Calculated properties

- Ag4Au5Pd (P2/m): hybrid DFT (HSE06) volume 17 Å3/atom